First-principles data

Task: estimate the GGA-PBE result for La3Mg4Ag2 [P-6].
Answer: E_f -0.19 eV/atom

Q: What does r²SCAN give for Nb2FeSi2 [C2/m]?
A: The atomic volume is 14.3 Å³/atom.

Task: estimate the HSE06 result for orthorhombic VCsF6 [Cmc21, No. 36].
Answer: theoretical band gap Eg 5.17 eV

Q: What does HSE06 give for orthorhombic TcMg2O4 [Imma, No. 74]?
A: The maximum atomic magnetic moment μ_max is 1.73 μB and the spontaneous magnetization is 0.00 T.

Task: estimate the HSE06 result for monoclinic KH4F5 [C2/m, No. 12].
Answer: theoretical band gap Eg 9.44 eV

Q: What does r2SCAN+rVV10 give for rhombohedral Rh3GdTe6 [R-3, No. 148]?
A: The E_f is -0.68 eV/atom.

Measurements on ZrPbO3 (Pbam) find a density of 8.3 g/cm³.
Q: What does vdW-DF-cx give for rhombohedral ZrPbO3 [R3m, No. 160]?
A: The volumetric mass density is 7.90 g/cm³ and the ΔE vs. competing phases is 18 meV per atom.

Task: estimate the r2SCAN+U result for orthorhombic MnNaO2 [Pnma, No. 62].
Answer: E_f -2.00 eV/atom

Q: What does r2SCAN+U give for Ca4FeO5 [Cm]?
A: The net magnetic moment μ is 0.00 μB/atom.

Q: What does HSE06 give for Ag2BiTeI3 [Cm]?
A: The theoretical Eg (direct) is 1.78 eV.

Task: estimate the HSEsol result for cubic double perovskite BiNaRb2F6.
Answer: theoretical band gap Eg 6.30 eV

Task: estimate the r2SCAN+rVV10 result for rhombohedral Mn2S3O12 [R3, No. 146].
Answer: atomic volume 12.3 Å³/atom

Q: What does r2SCAN+U give for rhombohedral NpMnF6 [R-3, No. 148]?
A: The net magnetic moment μ is 1.00 μB/atom.

Q: What does r2SCAN+rVV10 give for monoclinic La4O4Te3I4 [P2, No. 3]?
A: The E_f is -2.44 eV/atom.

Task: estimate the r²SCAN result for trigonal Mn2SrN2 [P-3m1, No. 164].
Answer: net magnetic moment μ 0.00 μB/atom

Task: estimate the GGA-PBE result for rhombohedral Zr3O [R-3c, No. 167].
Answer: E_f -1.39 eV/atom

Task: estimate the r²SCAN result for hexagonal HgPdLa [P-62m, No. 189].
Answer: shear modulus 25 GPa and Young's modulus (Y) 68 GPa

Q: What does r²SCAN give for orthorhombic Co2Mg3Ce2 [Cmmm, No. 65]?
A: The net magnetic moment μ is 0.00 μB/atom.

Task: estimate the r2SCAN+U result for triclinic FeLu2Na2O5 [P1, No. 1].
Answer: volumetric mass density 6.82 g/cm³ and ΔE vs. competing phases 32 meV per atom

Q: What does r2SCAN+rVV10 give for tetragonal UOTe [P4/nmm, No. 129]?
A: The E_f is -2.42 eV/atom.

Task: estimate the r²SCAN result for rhombohedral GaBeNi3Sc [R3m, No. 160].
Answer: atomic volume 12.1 Å³/atom

Q: What does r²SCAN give for hexagonal Ir3MgLaSi [P-6m2, No. 187]?
A: The volumetric mass density is 12.12 g/cm³, the ΔE vs. competing phases is 158 meV per atom, the cohesive energy per atom is 5.96 eV/atom and the total DOS at the Fermi energy is 0.61 per eV per atom.

Q: What does r2SCAN+rVV10 give for trigonal BiAuCs2 [P-3m1, No. 164]?
A: The volumetric mass density is 5.93 g/cm³, the ΔE vs. competing phases is 152 meV per atom, the cohesive energy per atom is 2.35 eV/atom and the total DOS at the Fermi energy is 0.83 per eV per atom.

Task: estimate the r2SCAN+rVV10 result for Li5AuAs2 [Pmma].
Answer: volumetric mass density 4.89 g/cm³, ΔE vs. competing phases 16 meV per atom and cohesive energy per atom 2.95 eV/atom